First-principles data

Pb$_3$TiO$_5$ (P2$_1$)
functional: r2SCAN+rVV10
mass density: 8.02 g cm⁻³
formation energy ΔE$_{cp}$ relative to the most competing phases: 47 meV per atom
cohesive energy E$_c$: 5.13 eV atom⁻¹

PtZnSn(111) slab (F$\bar{4}$3m)
functional: r2SCAN meta-GGA
surface energy per unit area: 0.87 J/m2

In$_7$AlAs$_8$ (F$\bar{4}$3m)
functional: HSE06 hybrid DFT
enthalpy of formation: -0.37 eV atom⁻¹

W3MoSe8 (P-6m2)
functional: HSE06 hybrid DFT
theoretical lowest direct bandgap: 1.64 eV

SrAgTeF (P4/nmm)
functional: r2SCAN+rVV10
shear modulus: 25 GPa
Young's modulus: 64 GPa

La$_2$Rh$_4$In$_3$(041) slab (Cmce)
functional: r2SCAN meta-GGA
WF: 3.46 eV

Sc5Ni4Ge6 (Immm)
functional: r2SCAN meta-GGA
enthalpy of formation: -0.79 eV atom⁻¹

Nb$_4$N$_5$ (I4/m), interstitial F atom
functional: r2SCAN meta-GGA
E$_{bind}$ (single F interstitial): 0.03 eV
volume occupied by a single inserted F atom: 6.9 Å³
net cell magnetic moment change ΔM for one added F atom: 0.00 μ_B